DFT results

PBE0-D3(BJ) run on gaseous MoO2(NEtMe)2 finished: electric dipole moment = 4.78 D, E_HOMO = -6.47 eV, calculated HOMO–LUMO gap = 5.05 eV, zero-point correction = 597.5 kJ/mol, standard entropy S° at 298 K = 523 J/(mol K), strongest IR band position (harmonic) = 3003 1/cm
B3LYP-D4/C-PCM with 12 explicit outer waters run on [Al(C6H4NO2)(H2O)4]2+ (solvent: water), octahedral, singlet, ligand bound by 1 carboxyl O and 1 ring N; ligand, in any protonation state: picolinate finished: mean length of the Al–O bonds to the ligand's carboxyl donors = 1.899 Å, mean coordination bond length ⟨Al–N(ring)⟩ = 2.033 Å, mean Al–O(water) bond distance = 1.898 Å, number of solute–outer water hydrogen bonds with the solute as donor = 8, n_HB accepted from outer-shell waters = 2
HSE06 on r2SCAN+rVV10 geometries run on polar orthorhombic (Pca21) HfO2, (101) film at -2% biaxial strain, uniform polarization reversal through the tetragonal structure (remark: not checked against measurements) finished: ferroelectric switching barrier = 72.9 meV per formula unit
DFT-r2SCAN run on amorphous InGaZnO4, O atom (bonded to 1 In, 1 Ga and 2 Zn; 3.01 Å from the defect) at an O vacancy (charge 0; the missing O was bonded to 1 In and 2 Ga; nearest metals Ga at 1.6 Å, Ga at 1.8 Å, In at 2.3 Å, Zn at 2.9 Å and Zn at 3.0 Å) (remark: not checked against measurements; a learned potential made the glass; with the core hole its sign may differ) finished: initial-state ΔBE(O 1s) vs. the O mean in the defect-free film = 0.33 eV, O 1s binding energy shift without final-state effects, relative to the same atom in the absence of the defect = -0.05 eV
ωB97M-V//ωB97X-D3(BJ) run on the gas-phase dissociative ionization e⁻ + Ge(tBu)Cl3 → GeCl3⁺ + tBu + 2 e⁻ (remark: not checked against measurements) finished: thermochemical threshold E_th(0 K) = 11.61 eV
harmonic transition-state theory on rev-vdW-DF2 run on the reaction OC(O)CC(O)CF2O* → CF2C(O)CC(O)O* + O* on Cu(111) (remark: this method missed its lab check on barriers) finished: lg(k_fwd/s⁻¹) at 200 °C = -1.2, lg(k_fwd/s⁻¹) at 300 °C = 1.3, lg(k_fwd/s⁻¹) at 400 °C = 3.1, log₁₀(k_−1/s⁻¹), reverse step, per site with θ = 1 for each reacting adsorbate, T = 300 °C = 10.7
optB88-vdW//rev-vdW-DF2 run on the reaction cyclo[CH2CHCHCHCHCH]* → C6H6* + H* on Mo(110) (remark: not checked against measurements) finished: energy change of the surface reaction, each species adsorbed on its own = -0.87 eV
DFT-r2SCAN run on bcc W(110)/bcc Ta(110) (4 ML)/bcc W(110) trilayer, layers bottom-up, max. strain 2.7%, close-packed directions parallel (remark: an idealized interface) finished: interfacial separation between Ta and the underlying W = 2.28 Å, smallest nearest-neighbour W–Ta separation between the lower tungsten crystal and the tantalum = 2.79 Å
B3LYP-D4/C-PCM run on the fourth transition state in the aqueous cleavage of the Si-O bond of Si(OSiH3)2F-OSiH3 (a cluster model of SiO2) by water (helped by H2PO4⁻), 3 further explicit waters, etchant at 1 mol/L, associative path; at this point: Si-O breaks finished: silicon–oxygen separation along the bond to the leaving group = 2.263 Å, magnitude of the unstable-mode frequency = 120 1/cm
r2SCAN ΔSCF on r2SCAN+rVV10 geometries run on pristine Ir(111), W atom (in Cl3OW; bonded to O and 3 Cl, and to 2 Ir of the surface) of reacted WOCl4 (split into Cl3OW (on Ir) and Cl (on Ir)), at a coverage of 0.98/nm² (remark: its lab check passed, but had no case like this; its calibration, in a metal, may not carry over; other products may be lower; less sure for a transition metal in a compound) finished: W 4f7/2 core-level binding energy relative to E_F (calibrated against one experimental peak) = 33.01 eV
transition-state theory on r2SCAN+rVV10 run on Cl/Si(001)-(2×1), reaction Si2H6(g) + Cl* → SiH3* + SiH3Cl(g) (exchange with a surface group; the two bonds swap partners) at a surface Ge atom next to Ge, surface supercell of 2.36 nm² (remark: not checked against measurements) finished: log rate (base 10, s⁻¹ per free site) with the gas at 1 Torr as the initial state, at 400 °C = -12.9, log rate (base 10, s⁻¹ per free site) with the gas at 1 Torr as the initial state, at 600 °C = -9.5, log rate (base 10, s⁻¹ per free site) with the gas at 1 Torr as the initial state, at 800 °C = -7.4, log rate (base 10, s⁻¹ per free site) with the gas at 1 Torr as the initial state, at 1000 °C = -5.9, log10 of the rate coefficient in s⁻¹ for crossing the barrier out of the adsorbed state at 400 °C = -4.6
rev-vdW-DF2 + harmonic transition-state theory run on out-diffusion of nitrogen at the (111) face of aluminum, nitrogen at 2.0 atoms/nm², resurfacing from the most favorable site at most 2.15 Å deep to the most favorable surface site (remark: a lower route may have been missed) finished: decimal logarithm of the rate constant k in reciprocal seconds at 200 °C = 2.8, decimal logarithm of the rate constant k in reciprocal seconds at 300 °C = 4.6, decimal logarithm of the rate constant k in reciprocal seconds at 400 °C = 5.9
ωB97M-V/SMD//B3LYP-D4 run on aqueous cleavage of the Sn-O bond of Sn(OH)3-OZn(OH)(H2O)2 (a cluster model of an oxide of In, Ga, Zn or Sn, such as IGZO or ITO) by HCl, extra explicit H2O: 3, etchant: 1 mol/L, preassociated, pathway: metal binds incoming ligand first (remark: this method missed its lab check; includes the metal's uptake of water; the metal may hold too few waters; forms with a further bridge, which can be much lower, were left out) finished: G(reactant complex) − G(separated reactants) at 25 °C = -132.7 kJ/mol, ΔG‡(TS1) vs. separated reactants (Sn–Cl formation, 25 °C) = -110.3 kJ/mol, G_rel of the intermediate after coordination of a new non-water ligand to the metal and before bond cleavage (25 °C, reference: separated reactants) = -153.7 kJ/mol, relative free energy of TS2 at 25 °C (Sn-O cleavage, separated reactants taken as zero) = -90.5 kJ/mol, Gibbs free energy change from the separated reactants to the product complex at 25 °C = -110.6 kJ/mol
RPBE ΔSCF on r2SCAN+rVV10 geometries run on pristine RuAl (110) facet, C atom (bonded to 2 H, C and Ru; one of 2 alike) of intact adsorbed tricarbonyl(2,3-dimethylbutadiene)ruthenium, at a coverage of 1.00/nm² (remark: not checked against measurements; at best metastable, as a reacted form is lower) finished: core-level C 1s binding-energy shift (relative to C bonded to 2 H, C and Ru in gaseous Ru(dmbd)(CO)3, after adding the adsorbate-free surface's work function) = -1.45 eV
DFT-r2SCAN run on cubic Laves phase HfMo2 (remark: not checked against measurements) finished: fraction of the Fermi surface area on open sheets = 56 %, fraction of the total Fermi surface area in closed hole pockets = 44 %
DD-PBE0 run on F_i in a-In-Ga-Zn-O (In:Ga:Zn = 1:1:2), site where it relaxes to a fluoride ion in the -1 charge state, F coordinated to Zn (2.01 Å) and In (2.16 Å), Fermi level at the CBM, relative to ½F2 (remark: a learned potential made the glass; not checked against measurements; one site in one model) finished: formation energy in charge state -1 = -4.00 eV
rev-vdW-DF2 run on MoN(PF3)2(ads) on β-Mo2N(001) (Mo/N-term.) (remark: this method missed its lab check) finished: ΔE_f (vs. Mo(s), HF(g), PH3(g), NH3(g), H2(g)) = -4.47 eV
B2GP-PLYP-D3(BJ)//ωB97X-D3(BJ) run on gas-phase dissociative electron attachment e⁻ + PH(tBu) → PH + tBu⁻ (remark: not checked against measurements) finished: thermochemical threshold E_th(0 K) = 2.67 eV
r2SCAN-D4/SMD//B3LYP-D4 run on aqueous Si-N acid hydrolysis of Si(NH2)F2-NHSiH3 (SiN cluster model) with H3O⁺, microsolvated by 3 extra waters, 1 mol/L etchant, associative route (remark: this method missed its lab check; the change with temperature is unreliable; probably overstates the barrier, as another protonated group would leave first; ωB97M-V's Si-N barriers are far below those from measured etch rates) finished: log10 of the reaction rate per bond in 1/s from the Eyring equation at 80 °C with 1 M etchant = 5.9, log10 of the reaction rate per bond in 1/s from the Eyring equation at 160 °C with 1 M etchant = 5.7
optB88-vdW//r2SCAN+rVV10 run on amorphous Al2O3 with 7.2 OH/nm², reaction [C5H7O2]* + AlMe2(OiPr) → Me* + [C5H7O2]AlMe(OiPr)* (AlMe2(OiPr) = isopropoxodimethylaluminium) at a full inhibitor layer of acetylacetone (enol) (bound by Hacac + OH* → C5H7O2* + H2O; 3.6 per nm²), less one molecule per cell,, supercell area of 1.11 nm² (remark: not checked against measurements; one patch of a glass that a learned potential made; the slab has a lower form) finished: reaction energy with the products still adsorbed, referenced to the separated reactants = -1.01 eV
RPBE//rev-vdW-DF2 run on reaction chd* → cyclo[CH2CHCHCHCHCH]* + H* on Si-terminated TiSi(210) (axes b < c < a), chd: 1,3-cyclohexadiene (remark: the reactant is unbound in this method, so this means little) finished: intrinsic activation energy of the surface step, from the adsorbed reactant = 0.77 eV
binary-encounter-Bethe (BEB) theory on Hartree-Fock orbitals with an ωB97M-V threshold run on gaseous nBuOH, name: 1-butanol (remark: not checked against measurements) finished: position of the maximum in the electron ionisation cross-section = 80 eV
r2SCAN+rVV10//rev-vdW-DF2 run on RhO(N,N'-dimethylacetamidinate) adsorbed on Rh(111), Me-amd: N,N'-dimethylacetamidinate (remark: the same calculation in rev-vdW-DF2 missed its lab check; the slab's lower magnetic state isn't used) finished: ΔE_f (vs. Rh(s), CH4(g), NH3(g), H2O(g), H2(g)) = 4.85 eV
DFT-PBEsol run on HfAl in Cmcm, Al on Hf's site paired with one Hf vacancy (remark: the same calculation in r2SCAN missed its lab check on diffusion in compounds; its lowest form is Al vacancy plus 2 × Al on Hf's site; a lower path may exist) finished: c-axis migration barrier = 1.80 eV, defect formation energy plus migration barrier along the c axis, stoichiometric crystal at 300 °C = 5.55 eV, c-direction migration barrier E_m (reference: lowest metastable intermediate on the path) = 1.65 eV